Calculated properties

Formula	System	Theory	Remark	VBM of the upper half of the slab vs. vacuum [eV]	LUMO energy of the top half of the slab with respect to the vacuum level [eV]
initially bare InP(110), after adsorbing 5.4 Br per nm²	1.47 nm² cell	r2SCAN+rVV10	a rebuilt layer, which a real surface needn't reach; this method missed its lab check on level shifts	-6.73	-5.28
HCl-covered hexagonal La₂O₃(0001) (5.8 HCl per nm², starting from the bare surface)	1.20 nm² cell	HSE06//r2SCAN+rVV10	a rebuilt layer, which a real surface needn't reach	-7.51	-2.38
half-OH, half-H terminated Ge(100)-(2×1) surface (one of each per dimer, every OH on the same side of the row) with F in place of 3.1 OH per nm²	1.28 nm² cell	r2SCAN+rVV10	this method missed its lab check on level shifts	-6.07	-4.67
initially clean rutile GeO₂(110) with 2.8 adsorbed HF molecules per nm²	1.07 nm² cell	HSE06//r2SCAN+rVV10	sensitive to the slab's thickness	-9.16	-4.67
restructured bare (0001)-oriented beta-Si₃N₄ surface after exchanging 0.7 × 10¹⁴ N atoms/cm² for 3 Br apiece	1.50 nm² cell	HSE06//r2SCAN+rVV10	a rebuilt layer, which a real surface needn't reach	-7.10	-3.08
hydroxylated α-Al2O3(1-102), with 4.1 terminal OH and 4.1 bridging OH per nm², after replacing 5.8 OH per nm² by F	1.22 nm² cell	HSE06//r2SCAN+rVV10	a rebuilt layer, which a real surface needn't reach; the starting surface has a lower form	-8.31	-2.10
AlN(0001), with three F for every four top Al atoms, after adsorbing 4.0 HF per nm²	1.00 nm² cell	r2SCAN+rVV10	a rebuilt layer, which a real surface needn't reach; the polar slab has an unscreened field	-7.77	-3.57
initially bare wurtzite ZnO(10-10), after replacing 1.5 O per nm² by 2 Cl each	1.34 nm² cell	r2SCAN+rVV10	-	-6.64	-5.15
initially clean rutile SnO₂(110) with 0.8 O atoms per nm² each replaced by 2 Br atoms	1.29 nm² cell	HSE06//r2SCAN+rVV10	sensitive to the slab's thickness	-7.89	-6.25
bare In₀.₅Ga₀.₅As(110) following chlorine adsorption, 12.3 × 10¹⁴ cm⁻² Cl added	1.46 nm² cell	r2SCAN+rVV10	a rebuilt layer, which a real surface needn't reach; the alloy is an ordered stand-in; this method missed its lab check on level shifts	-6.70	-5.62
GaN(101̄0) whose top Ga and N atoms carry one OH and one H respectively	0.99 nm² cell	HSE06//r2SCAN+rVV10	-	-7.10	-3.27
α-quartz SiO2(10-10) with 7.6 vicinal silanols per nm², after replacing 0.8 OH per nm² by Cl	1.31 nm² cell	r2SCAN+rVV10	-	-8.29	-1.59